formula  space group  system  method  remark  surface energy [J/m2]
nickel palladium telluride (NiPd<sub>2</sub>Te<sub>2</sub>)  Ibam  (010) face, spin-paired calculation  r2SCAN+rVV10  -  0.4
hafnium ruthenium antimonide (Hf<sub>6</sub>RuSb<sub>2</sub>)  P-62m  (11-20) face  r2SCAN  -  1.6
zinc-blende ZnS  -  (110) face  r2SCAN+rVV10  -  0.7
LaCu<sub>2</sub>In<sub>2</sub> intermetallic  C2/m  (40-1) face  r2SCAN+rVV10  -  1.0
Ho<sub>2</sub>Pt<sub>2</sub>Cd<sub>3</sub> intermetallic  Cmmm  (131) face  r2SCAN  -  1.0
Hg4Se3S  P-4m2  (100) surface  r2SCAN  -  0.2
orthorhombic ZnSiN<sub>2</sub>  -  (210) face  r2SCAN  -  2.2
Ni<sub>3</sub>Cu intermetallic  Pm-3m  (111) face  r2SCAN  -  2.0
sodium zinc indium telluride (NaZn<sub>2</sub>InTe<sub>4</sub>)  I-42m  (001) face  r2SCAN  -  0.3
SrLaMgTaO6  Pc  (001) surface  r2SCAN  -  1.4
bismuth nickel selenide (BiNiSe)  P2<sub>1</sub>3  (100) face  r2SCAN  -  0.5
In<sub>3</sub>AsS<sub>3</sub>  R3m  (11-20) face  r2SCAN+rVV10  -  0.3
SbAsTe3  C2/m  (201) surface  r2SCAN+rVV10  -  0.2
zirconium aluminum oxide (Zr<sub>6</sub>AlO)  R-3  (02-21) face  r2SCAN  -  1.8
niobium palladium selenide (Nb<sub>2</sub>Pd<sub>3</sub>Se<sub>8</sub>)  Pbam  (110) face  r2SCAN  -  0.2
YSc2Te4  C2/m  (20-1) surface  r2SCAN+rVV10  -  0.4
Dy<sub>3</sub>Ga<sub>5</sub>O<sub>12</sub> garnet  -  (110) face  r2SCAN  -  2.2
yttrium vanadium oxide (Y<sub>3</sub>VO<sub>6</sub>)  R-3  (21-34) face  r2SCAN  -  1.3
CuMg2AlSe4  Pmn21  (010) surface  r2SCAN+rVV10  -  0.6
AgCuZnSiTe4  I-4  (001) surface  r2SCAN  -  0.3
lithium yttrium arsenide (Li<sub>4</sub>YAs<sub>2</sub>)  R-3m  (10-17) face  PBEsol  -  0.8
Sb3Te2S2  C2/m  (20-1) surface  r2SCAN+rVV10  perhaps lowered by a distortion  0.2
calcium chromium oxide (CaCrO<sub>4</sub>)  I4<sub>1</sub>/amd  (110) face, spin-paired calculation  r2SCAN  -  0.5
CoAl<sub>6</sub> intermetallic  Cmcm  (111) face, spin-paired calculation  PBEsol  -  1.0
Sc<sub>2</sub>Cu<sub>17</sub> intermetallic  P6<sub>3</sub>/mmc  (10-10) face  r2SCAN  -  1.6
niobium aluminum carbide (Nb<sub>3</sub>AlC<sub>2</sub>)  P6<sub>3</sub>/mmc  (10-11) face  r2SCAN  -  2.4
zirconium aluminum oxide (Zr<sub>3</sub>AlO)  Pm-3m  (111) face  PBEsol  -  1.6
Ra2La2O5  Cmce  (100) surface  r2SCAN  -  0.5
C6O3N6  P212121  (110) surface  r2SCAN+rVV10  perhaps lowered by a distortion  0.1
NbMo4  C2/m  (110) surface  r2SCAN  -  3.2
Na<sub>5</sub>AsS<sub>4</sub>Br<sub>2</sub>  Amm2  (001) face  r2SCAN+rVV10  -  0.3
sodium thallium telluride (NaTlTe)  P4/nmm  (103) face  r2SCAN+rVV10  -  0.4